Calculated properties

orthorhombic W2NiPt (No. 47) by GGA-PBEsol → DOS within ~0.4 eV of EF 0.773 states/eV per atom
hexagonal La5Zn3 (No. 193) by DFT-LDA → DOS within ~0.4 eV of EF 1.391 states/eV per atom
rhombohedral MgScAu4Zn2 (No. 166), ordering with R-3m symmetry, 100% of pairs unlike by v2-sregTM → DOS within ~0.4 eV of EF 0.362 states/eV per atom
tetragonal TaMn2In (No. 123), spins antiparallel between neighbouring (110) planes by PBEsol+SOC → DOS within ~0.4 eV of EF 0.941 states/eV per atom, highest spin moment of any atom 1.216 Bohr magnetons, maximum absolute m_orb over all atomic sites 0.000 Bohr magnetons, energy difference ΔE with respect to the ferromagnetically initialised state 29.67 meV per Mn atom
orthorhombic Al2B5N4P3 (No. 44) by GGA-PBEsol → DOS within ~0.4 eV of EF 0.180 states/eV per atom
orthorhombic ZrSnTe10 (No. 38), pressurized to 4 GPa by DFT-LDA → DOS within ~0.4 eV of EF 0.402 states/eV per atom
orthorhombic Mn3Co2Ni7 (No. 47), -2.25% axial strain in the [100] direction by LAK → DOS within ~0.4 eV of EF 0.513 states/eV per atom, spin polarization around the Fermi energy -46.62 %, highest spin moment of any atom 3.534 Bohr magnetons
tetragonal La4BiS7 (No. 115), pressurized to 4 GPa by DFT-LDA → DOS within ~0.4 eV of EF 0.210 states/eV per atom